When Sr2PtH2 [Pnma] (no spin) is calculated with r2SCAN, the formation energy is -0.61 eV/atom.
We ran r2SCAN+rVV10 on CsSbO2 [C2/c] and found that its formation energy is -1.68 eV/atom.
When Yb2ScTaO6 [R3] is calculated with r2SCAN, the formation energy is -3.45 eV/atom.
When LaTa2O5N [Pnma] is calculated with HSE06, the formation energy is -2.87 eV/atom.
When Nb16CuGe4C8Se8 [R3m] is calculated with r2SCAN, the formation energy is -0.73 eV/atom.
We ran r2SCANh on Cu6Cd6Al5GeS18 [P1] and found that its formation energy is -0.85 eV/atom.
We ran r2SCAN on Lu2YN3 [Immm] and found that its formation energy is -2.02 eV/atom.
We ran r2SCAN on Ru3Al2Si [Cmmm] and found that its formation energy is -0.76 eV/atom.
We ran r2SCAN on La2Ir2Al [C2/c] and found that its formation energy is -0.88 eV/atom.
We ran r2SCAN+rVV10 on Na4P2Se6 [P1] and found that its formation energy is -0.84 eV/atom.
We ran HSE06 on CuGa2O4 [P4122] and found that its formation energy is -1.58 eV/atom. Experiment gives CuGa2O4 (Fd-3m) a formation enthalpy of -1228 kJ/mol (298 K).
We ran r2SCAN on CuIrO2 [R-3m] and found that its formation energy is -0.56 eV/atom.
When LaWB4 [Pbam] is calculated with r2SCAN, the formation energy is -0.49 eV/atom.
We ran HSE06 on BiRhSn11Ge3O32 [Fmm2] and found that its formation energy is -1.54 eV/atom.
When Zn5OS4 [I-4] is calculated with r2SCAN, the formation energy is -1.05 eV/atom.
We ran r2SCAN on ThScAl [I4/mmm] and found that its formation energy is -0.25 eV/atom.
When PrSm2TaO7 [Cmcm] is calculated with PBE0, the formation energy is -3.48 eV/atom.
When Zr3Nb2Ga3C [P63/mcm] is calculated with r2SCAN, the formation energy is -0.69 eV/atom.
We ran r2SCAN on TlBa2RhNb2O9 [P-3m1] and found that its formation energy is -2.54 eV/atom.
We ran r2SCAN on La3Ga3Ir2O12 [Ia-3d] and found that its formation energy is -2.37 eV/atom.
When LaZr2CN2 [P-3m1] is calculated with r2SCAN, the formation energy is -1.50 eV/atom.
When ZrGe8Si3Se24 [C2] is calculated with r2SCAN+rVV10, the formation energy is -0.42 eV/atom.
We ran r2SCAN on NbV3O10 [P2_1] and found that its formation energy is -2.57 eV/atom.
When LiInF4 [Pbcn] is calculated with r2SCAN, the formation energy is -2.95 eV/atom.
When PbCu6MnW8O32 [P1] is calculated with r2SCAN+U, the formation energy is -1.81 eV/atom.
When Ta2W9As [P4/nmm] is calculated with PBEsol, the formation energy is -0.05 eV/atom.
When ZrGaGe2 [Cmcm] is calculated with r2SCAN, the formation energy is -0.45 eV/atom.
We ran r2SCAN on Hf2Pt2In [P4_2/mnm] and found that its formation energy is -1.03 eV/atom.
When CuNb3F18 [R-3] is calculated with r2SCAN+rVV10, the formation energy is -3.04 eV/atom.
When Si4CS6 [F-43m] is calculated with r2SCAN+rVV10, the formation energy is -0.52 eV/atom.
We ran r2SCANh on Ag15Pd2Ir15S32 [Pm] and found that its formation energy is -0.44 eV/atom.
When LiAl3ON3H [C2/m] is calculated with r2SCAN, the formation energy is -1.65 eV/atom.